Simulation summary

DFT (LDA) run on SrSnF6 (space group R-3m) finished: conduction-band effective mass = 0.55 m0
r2SCAN-L run on Cs2Ti2O5 (space group C2/m) (remark: doubtful) finished: conduction-band effective mass = 3.96 m0
r2SCAN+SOC run on FrAg3S2 (space group P-3m1) finished: conduction-band effective mass = 0.49 m0
MS-PBEl run on TaRhGe (space group F-43m) finished: conduction-band effective mass = 0.25 m0